Computed values

the elementary step CHOH* + * → CH* + OH* on tetragonal MoSi2(112) with Si termination was studied in harmonic transition-state theory on r2SCAN+rVV10//rev-vdW-DF2 (remark: the same calculation in rev-vdW-DF2 missed its lab check on barriers; the surface itself rearranges), where its log10 of the forward rate constant in s⁻¹ (200 °C) equals 6.6, its log10 of the forward rate constant in s⁻¹ (300 °C) equals 7.7, its log10 of the forward rate constant in s⁻¹ (400 °C) equals 8.4 and its log10 of the backward rate constant in s⁻¹ (300 °C, per site at unit coverages) equals -11.2.

V_Zn in InGaZnO4 (indium gallium zinc oxide) [P2/m, no. 10] (ordered-cation model, N↑ − N↓ equivalent to 1 μB at q = -1 and 0 μB at q = -2) was studied in HISS (remark: one charge is never the lowest (negative U)), where its mass-weighted displacement ΔQ between the charge states (-1/-2) equals 2.84 amu^½ Å and its largest displacement of an atom between the charge states (-1/-2) equals 0.12 Å.

the oxidative addition Co(CO)3(g) + HI(g) → CoHI(CO)3(g) was studied in ωB97M-V//ωB97X-D3(BJ), where its Eckart tunneling factor at the highest transition state (100 °C) equals 1, its Eckart tunneling factor at the highest transition state (200 °C) equals 1, its Eckart tunneling factor at the highest transition state (300 °C) equals 1 and its Eckart tunneling factor at the highest transition state (400 °C) equals 1.

Within ωB97M-V//ωB97X-D3(BJ), gaseous BiI2 (name: bismuth diiodide) is found to have a Bi 6p share of the orbital emptied by vertical ionization of 73 %, a I 5p share of the orbital emptied by vertical ionization of 25 % and a root-mean-square radius of the orbital emptied by vertical ionization of 2.1 Å.

Within DD-r2SCAN, interstitial F in monoclinic ZrO2 [P21/c] (net spin 1 μB at charge 0 and 0 μB at charge -1, in a metastable form at charge 0) is found to have a transition level above valence band (0/-1) of 1.64 eV and a transition level below conduction band (0/-1) of 4.37 eV.

An inhibitor layer of methanesulfonic acid (bound by MeSO3H + OH* → CH3SO3* + H2O) on methylated a-SiO2 (SiOCH model) with 2.8 Si-CH3 and 1.4 OH per nm² (in-plane cell area 1.45 nm²) was studied in HSE06-D3(BJ)//r2SCAN+rVV10 (remark: r2SCAN+rVV10 missed its lab check on layers' densities and losses; another form might fill its gaps; one patch of a glass that a learned potential made; the slab may have a lower form), where its saturation coverage (until sites run out or further molecules gain over 0.5 eV less than the first) equals 0.7 molecules per nm².

a two-atom system of uncharged Kr and Ta in free space (collision: head-on, energy: CM frame, electronic state: lowest found) was studied in scalar-relativistic CCSD(T) (remark: not checked against measurements; lacks spin-orbit coupling, which matters here), where its distance of closest approach (at 1 eV) equals 2.393 Å, its distance of closest approach (at 3 eV) equals 2.101 Å, its distance of closest approach (at 10 eV) equals 1.792 Å, its distance of closest approach (at 30 eV) equals 1.499 Å and its distance of closest approach (at 100 eV) equals 1.190 Å.

Ta [Im-3m, no. 229] was studied in DFT (PBEsol) (remark: not checked against measurements), where its product ρλ of resistivity and mean free path (constant mean free path) equals 4.12 ×10⁻¹⁶ Ω m².